* SiHI₂/Si-terminated Mo₃Si(110) with an O precoverage of 5.9 nm⁻², 1.35 nm² cell: rev-vdW-DF2 (remark: the layer rearranges into a higher form than its reference, and a lower one may exist) shortest I-Mo distance (adsorbate I, surface Mo) 2.97 angstrom, shortest Si-Mo distance (adsorbate Si, surface Mo) 2.47 angstrom, largest I-Si bond length inside the adsorbate 2.67 angstrom, silicon–hydrogen bond length in the adsorbate 1.51 angstrom